DFT results

r2SCAN+rVV10 predicts that P63/mmc Ti2AlC(0001) on P-3m1 PtTe2(0001) has a separation work of 2.53 J m⁻², a shortest interatomic distance across the interface of 2.63 Å and a contact potential difference Φ(film) − Φ(substrate) of 0.340 eV. r2SCAN+rVV10 with HSE06 band edges gives a Pd(100) (Fm-3m)/ZnS(100) (F-43m) stack, lattice match 2 (remark: this method failed a lab check: a barrier's change between two metals on one substrate) an n-type Schottky barrier height of 1.83 eV and a p-type Schottky barrier height of 1.58 eV. When Pd on ZnS is measured, the Schottky barrier for electrons is 1.87 eV (298 K, vacuum-cleaved surface, photoresponse). HSE06 + spin-orbit coupling predicts that the GaAs/InxGa1−xAs (x = 0.3125) interface, coherently strained to (110)-oriented In0.3125Ga0.6875As has a conduction band offset ΔE_c (positive if lower in the first layer) of -0.0974 eV, a valence band offset ΔE_v (positive if lower in the second layer) of 0.0437 eV, a calculated band gap E_g of the first layer of 0.852 eV and a calculated band gap E_g of the second layer of 0.798 eV. HSE06 with r2SCAN's spin-orbit shift gives a GeSe/MoSi2N4 heterobilayer a calculated band gap E_g of the bottom layer of 2.40 eV and a calculated band gap E_g of the top layer of 1.82 eV. r2SCAN+rVV10 predicts that Li(100) (Im-3m) deposited on CoPt(101) (P4/mmm), lattice match 3 has a separation work of 2.45 J m⁻², a shortest interatomic distance across the interface of 2.47 Å and a contact potential difference Φ(film) − Φ(substrate) of -2.10 eV. r2SCAN+rVV10 predicts that MnGa(001) (P4/mmm) deposited on Ag(100) (Fm-3m), lattice match 3 has a separation work of 2.37 J m⁻² and a shortest interatomic distance across the interface of 2.59 Å. r2SCAN+rVV10 predicts that Au(100) (Fm-3m) deposited on Pr2O2Se(0001) (P-3m1) (remark: this method failed a lab check: work of separation) has a separation work of 0.959 J m⁻². DFT-r2SCAN predicts that pyrochlore Bi2Sn2O7 has a modulus of rigidity (G) of 80 GPa and a modulus of elasticity of 208 GPa. r2SCAN+rVV10 with HSE06 band edges gives I-43m Li3NbO4(110) on Pnma LaYO3(100) a valence band offset ΔE_v (positive if lower in the substrate) of -1.03 eV and a conduction band offset ΔE_c (positive if lower in the substrate) of -1.90 eV. r2SCAN+rVV10 predicts that LiRhO2(0001) (R-3m) deposited on ZrO2(111) (Fm-3m) has a separation work of 0.652 J m⁻², a shortest interatomic distance across the interface of 1.96 Å and a potential step due to the interface dipole of -0.439 eV. r2SCAN+rVV10 predicts that Sr(0001) (P6_3/mmc) deposited on CuAl(001) (C2/m) has a separation work of 2.17 J m⁻², a shortest interatomic distance across the interface of 2.93 Å and a contact potential difference Φ(film) − Φ(substrate) of -1.51 eV. r2SCAN+rVV10 gives GaP(100) (F-43m) deposited on Sb2Se3(100) (Pnma) a separation work of 0.893 J m⁻², a shortest interatomic distance across the interface of 2.39 Å and a potential step due to the interface dipole of 0.807 eV. DFT-r2SCAN gives monoclinic BiAsO4 [P2_1/c] a lattice mismatch strain with Ge(001) at the best simple match of 11.0 %. HSE06 + spin-orbit coupling predicts that the InP/AlAs interface, coherently strained to (001)-oriented In0.0625Ga0.9375As has a conduction band offset ΔE_c (positive if lower in the first layer) of 0.314 eV, a valence band offset ΔE_v (positive if lower in the second layer) of 0.235 eV, a calculated band gap E_g of the first layer of 1.42 eV and a calculated band gap E_g of the second layer of 1.97 eV. r2SCAN+rVV10 with HSE06 band edges predicts that GeSb2Te4(0001) (R-3m) deposited on KInTe2(100) (I4/mcm) has a valence band offset ΔE_v (positive if lower in the substrate) of 1.05 eV and a conduction band offset ΔE_c (positive if lower in the substrate) of -0.327 eV. r2SCAN+rVV10 predicts that Nb5Se4(110) (I4/m) deposited on Ti5Se4(110) (I4/m), lattice match 2 has a separation work of 1.18 J m⁻², a shortest interatomic distance across the interface of 2.44 Å and a contact potential difference Φ(film) − Φ(substrate) of 0.275 eV.